Calculated properties

Within harmonic transition-state theory on optB88-vdW//rev-vdW-DF2, the reaction MoOCl4* → MoCl4* + O* on Mo(110) precovered with 5.3 CO per nm² (1.12 nm² cell) (remark: the same calculation in rev-vdW-DF2 missed its lab check on clean surfaces' barriers; a pose with a barely broken bond is lower; an adsorbed state may be short-lived; it may split as it lands; the saddle has no imaginary mode on a rigid slab; the layer rearranges into a higher form than its reference, and a lower one may exist; may be too fast, as any rise to the separated fragments isn't counted; further bonds break past the saddle) is found to have a log₁₀ of the forward rate constant kf (s⁻¹) at 200 °C of 12.8, a log₁₀ of the forward rate constant kf (s⁻¹) at 300 °C of 12.7 and a log₁₀ of the forward rate constant kf (s⁻¹) at 400 °C of 12.7.

the loss of one F atom from adsorbed CF₂ to the Ir(100) surface, leaving CF* and F* was studied in harmonic transition-state theory on optB88-vdW//rev-vdW-DF2 (remark: the same calculation in rev-vdW-DF2 missed its lab check on barriers), where its log₁₀ of the forward rate constant kf (s⁻¹) at 200 °C equals 8.6, its log₁₀ of the forward rate constant kf (s⁻¹) at 300 °C equals 9.3, its log₁₀ of the forward rate constant kf (s⁻¹) at 400 °C equals 9.9 and its log₁₀(k_−1/s⁻¹), reverse step, per site with θ = 1 for each reacting adsorbate, T = 300 °C equals 3.5.

the loss of one H atom from adsorbed C₂H₂ to the Rh(100) surface, leaving CHC* and H* was studied in harmonic transition-state theory on RPBE//rev-vdW-DF2, where its log₁₀ of the forward rate constant kf (s⁻¹) at 200 °C equals 5.7, its log₁₀ of the forward rate constant kf (s⁻¹) at 300 °C equals 7.1, its log₁₀ of the forward rate constant kf (s⁻¹) at 400 °C equals 8.1, its log₁₀(k_−1/s⁻¹), reverse step, per site with θ = 1 for each reacting adsorbate, T = 300 °C equals 6.9 and its log₁₀ of the surface reaction probability per collision from the gas phase at 300 °C equals 0.0.

the reaction Ta(NH2)Cp2* → Ta(NH2)(Cp)* + (Cp)* on N-terminated ε-TaN(10-11) was studied in harmonic transition-state theory on RPBE//rev-vdW-DF2, where its log₁₀ of the forward rate constant kf (s⁻¹) at 200 °C equals 11.3, its log₁₀ of the forward rate constant kf (s⁻¹) at 300 °C equals 11.7, its log₁₀ of the forward rate constant kf (s⁻¹) at 400 °C equals 11.9 and its log₁₀(k_−1/s⁻¹), reverse step, per site with θ = 1 for each reacting adsorbate, T = 300 °C equals 4.9.

SiH₂Cl₂* → SiH₂Cl* + Cl* on Si-terminated IrSi(011) (b < a < c) with 5.1 F nm⁻² preadsorbed (supercell area of 1.57 nm²) was studied in harmonic transition-state theory on rev-vdW-DF2 (remark: this method missed its lab check on clean surfaces' barriers; it may split as it lands; only an estimate, as no saddle converged), where its log₁₀ of the forward rate constant kf (s⁻¹) at 200 °C equals 4.7, its log₁₀ of the forward rate constant kf (s⁻¹) at 300 °C equals 6.1 and its log₁₀ of the forward rate constant kf (s⁻¹) at 400 °C equals 7.0.

CH₂CCHC* → CHCCHC* + H* on Al/Ru-terminated RuAl(110) was studied in harmonic transition-state theory on RPBE//rev-vdW-DF2, where its log₁₀ of the forward rate constant kf (s⁻¹) at 200 °C equals 8.7, its log₁₀ of the forward rate constant kf (s⁻¹) at 300 °C equals 9.4, its log₁₀ of the forward rate constant kf (s⁻¹) at 400 °C equals 10.0 and its log₁₀(k_−1/s⁻¹), reverse step, per site with θ = 1 for each reacting adsorbate, T = 300 °C equals 6.4.

Ni(CO)₄* → Ni(CO)₃* + CO* on NiSi₂(111) with Si termination and a CH₃ precoverage of 5.2 per nm² (supercell area of 1.15 nm²) was studied in harmonic transition-state theory on rev-vdW-DF2 (remark: this method missed its lab check on clean surfaces' barriers; may be too fast, as any rise to the separated fragments isn't counted), where its log₁₀ of the forward rate constant kf (s⁻¹) at 200 °C equals 5.4, its log₁₀ of the forward rate constant kf (s⁻¹) at 300 °C equals 6.3 and its log₁₀ of the forward rate constant kf (s⁻¹) at 400 °C equals 6.9.

the reaction CH3C(CH2)CH2* → tmm* + H* on Al-terminated Ni2Al3(10-11) (tmm: trimethylenemethane) was studied in harmonic transition-state theory on RPBE//rev-vdW-DF2, where its log₁₀ of the forward rate constant kf (s⁻¹) at 200 °C equals 4.6, its log₁₀ of the forward rate constant kf (s⁻¹) at 300 °C equals 6.1, its log₁₀ of the forward rate constant kf (s⁻¹) at 400 °C equals 7.2 and its log₁₀(k_−1/s⁻¹), reverse step, per site with θ = 1 for each reacting adsorbate, T = 300 °C equals 1.4.

Within harmonic transition-state theory on r2SCAN+rVV10//rev-vdW-DF2, CH₃CH(CH₂)NCHCHNCH(CH₃)CH₃* → CH₃CH(CH₃)NCHCHNC(CH₂)CH₃* + H* on the Al-terminated NiAl(100) surface (remark: the same calculation in rev-vdW-DF2 missed its lab check on barriers) is found to have a log₁₀ of the forward rate constant kf (s⁻¹) at 200 °C of 5.7, a log₁₀ of the forward rate constant kf (s⁻¹) at 300 °C of 7.0, a log₁₀ of the forward rate constant kf (s⁻¹) at 400 °C of 7.9 and a log₁₀(k_−1/s⁻¹), reverse step, per site with θ = 1 for each reacting adsorbate, T = 300 °C of 6.3.

Within harmonic transition-state theory on optB88-vdW//rev-vdW-DF2, Ti(CH₃)Cl₃* → TiCl₃* + CH₃* on silicon-terminated C54-TiSi₂(111) with 3.7 preadsorbed N(CH₃)₂/nm² (supercell area of 1.36 nm²) (remark: the same calculation in rev-vdW-DF2 missed its lab check on clean surfaces' barriers; the barrier may be far too high, as the path may not begin at the reactant's lowest pose; may be too fast, as any rise to the separated fragments isn't counted) is found to have a log₁₀ of the forward rate constant kf (s⁻¹) at 200 °C of 3.8, a log₁₀ of the forward rate constant kf (s⁻¹) at 300 °C of 5.2 and a log₁₀ of the forward rate constant kf (s⁻¹) at 400 °C of 6.2.

the reaction ZrF4* + AlCl3* → AlCl3F* + ZrF3* on Al-terminated D023-ZrAl3(110) was studied in harmonic transition-state theory on optB88-vdW//rev-vdW-DF2 (remark: the same calculation in rev-vdW-DF2 missed its lab check on barriers), where its common logarithm of the rate constant of the forward reaction in s⁻¹ per site, at 200 °C and unit coverages equals 0.0, its common logarithm of the rate constant of the forward reaction in s⁻¹ per site, at 300 °C and unit coverages equals 2.3, its common logarithm of the rate constant of the forward reaction in s⁻¹ per site, at 400 °C and unit coverages equals 3.9 and its log₁₀(k_−1/s⁻¹), reverse step, per site with θ = 1 for each reacting adsorbate, T = 300 °C equals 10.2.

Within harmonic transition-state theory on RPBE//rev-vdW-DF2, dissociation of adsorbed Ru(dmbd)(CO)₃ into adsorbed Ru(CO)₃ and adsorbed dmbd on Ru(0001) carrying 3.8 preadsorbed NH per nm² (1.59 nm² cell, dmbd: 2,3-dimethylbutadiene) (remark: a ligand is bound by another atom than usual; a lower path may have been missed; only an estimate, as no saddle converged; may be too fast, as any rise to the separated fragments isn't counted) is found to have a log₁₀ of the forward rate constant kf (s⁻¹) at 200 °C of -5.0, a log₁₀ of the forward rate constant kf (s⁻¹) at 300 °C of -1.8 and a log₁₀ of the forward rate constant kf (s⁻¹) at 400 °C of 0.5.

the surface reaction Al(CH₃)₂Cl(a) → Al(CH₃)Cl(a) + CH₃(a) on Al-terminated Al₃Ti(110) with F preadsorbed at 15.0 atoms nm⁻² (supercell area of 1.4 nm²) was studied in harmonic transition-state theory on RPBE//rev-vdW-DF2 (remark: the surface itself rearranges; the layer rearranges into a higher form than its reference, and a lower one may exist; the layer has a lower arrangement that the search missed; the barrier may be too high, as the path starts above the reactants' lowest state; may include a further rebuilding of the surface; may be too fast, as any rise to the separated fragments isn't counted), where its log₁₀ of the forward rate constant kf (s⁻¹) at 200 °C equals -4.2, its log₁₀ of the forward rate constant kf (s⁻¹) at 300 °C equals -1.3 and its log₁₀ of the forward rate constant kf (s⁻¹) at 400 °C equals 0.7.

the elementary step SiH₃CH₃* → CH₃* + SiH₃* on the Si-terminated tetragonal WSi₂(112) slab bearing 14.5 additional Si adatoms per nm² (supercell area of 1.24 nm²) was studied in harmonic transition-state theory on rev-vdW-DF2 (remark: this method missed its lab check on clean surfaces' barriers; the surface itself rearranges; the layer rearranges into a lower form than its reference; an adsorbed state may be short-lived; the search may have missed a lower arrangement of the layer), where its log₁₀ of the forward rate constant kf (s⁻¹) at 200 °C equals -7.5, its log₁₀ of the forward rate constant kf (s⁻¹) at 300 °C equals -4.1 and its log₁₀ of the forward rate constant kf (s⁻¹) at 400 °C equals -1.7.

Within harmonic transition-state theory on rev-vdW-DF2, the reaction MoOBr4* → MoBr4* + O* on Si-terminated Mo5Si3(110) (remark: this method missed its lab check on barriers; the barrier may be far too high, as the path may not begin at the reactant's lowest pose) is found to have a log₁₀ of the forward rate constant kf (s⁻¹) at 200 °C of 4.3, a log₁₀ of the forward rate constant kf (s⁻¹) at 300 °C of 5.8, a log₁₀ of the forward rate constant kf (s⁻¹) at 400 °C of 6.9, a log₁₀(k_−1/s⁻¹), reverse step, per site with θ = 1 for each reacting adsorbate, T = 300 °C of 2.6 and a log₁₀ of the surface reaction probability per collision from the gas phase at 300 °C of 0.0.

the reaction Si2Cl6* → 2 SiCl3* on Si-terminated CoSi2(111) precovered with 5.4 CH2CHCH2 per nm² (1.12 nm² cell) was studied in harmonic transition-state theory on optB88-vdW//rev-vdW-DF2 (remark: the same calculation in rev-vdW-DF2 missed its lab check on clean surfaces' barriers; the surface itself rearranges; no saddle, and the path may rise further; may be too fast, as any rise to the separated fragments isn't counted), where its log₁₀ of the forward rate constant kf (s⁻¹) at 200 °C equals -9.6, its log₁₀ of the forward rate constant kf (s⁻¹) at 300 °C equals -5.4, its log₁₀ of the forward rate constant kf (s⁻¹) at 400 °C equals -2.4 and its log10 γ (reaction probability per gas-phase collision with the surface, no blocking by the layer, 300 °C) equals -15.4.